Computed values

Within PBE+U, Eu$_2$ErTaO$_6$ in Fm$\bar{3}$m is found to have a volume of 14.7 Å³/atom.